Calculated properties

Crystal & Symmetry & Method & Remark & Magnetic moment per atom [μ_B/atom] \\
\hline
hexagonal Ti$_{2}$RuO & P6$_{3}$/mmc & r2SCAN & - & 0.0 \\
Ge5Te3 & P21/m & r2SCAN+rVV10 & - & 0.0 \\
Mg5CrAs4 & P21/m & r2SCAN+rVV10 & the magnetic order is undecided & 0.4 \\
FeAlGe2 & Cmmm & r2SCAN & - & 0.0 \\
monoclinic CaSnNbN$_{3}$ & Cc & r2SCAN & - & 0.0 \\
BiRh3S6 & P21 & r2SCAN+rVV10 & - & 0.0 \\
Cu3HgMnAsO6 & C2 & r2SCAN+U & - & 0.0 \\
orthorhombic VCoSi & Pnma & r2SCAN & - & 0.0 \\
orthorhombic PdSiS$_{3}$ & Cmmm & rev-vdW-DF2 & - & 0.0 \\
hexagonal Zr$_{18}$Ti$_{5}$Mo$_{3}$Co$_{2}$ & P-6m2 & r2SCAN & the magnetic order is undecided & 0.2 \\
monoclinic CoMnO$_{2}$(BO$_{3}$) & C2 & r2SCAN+U & - & 0.0 \\
cubic Nb$_{3}$Fe$_{3}$H & Fd-3m & r2SCAN & - & 1.0 \\
Li3BaHoO4 & P21/m & r2SCAN & 4f moments left out & 0.0 \\
Mg2MoCr3C2 & P63/mmc & r2SCAN & - & 0.0 \\
rhombohedral Na$_{2}$GaMoO$_{4}$ & R-3m & r2SCAN+U & - & 0.0 \\
tetragonal MgPdCu & I4/mmm & r2SCAN & - & 0.0 \\